{"compound": "Ni2PtP", "space_group": "Cmcm", "method": "r2SCAN", "bulk modulus [GPa]": 231}
{"compound": "CuAu6In2", "space_group": "P42/mnm", "method": "r2SCAN", "modulus of the indium nuclear quadrupole coupling e²Qq/h [MHz]": 48.5, "highest-frequency In NQR line [MHz]": 7.43}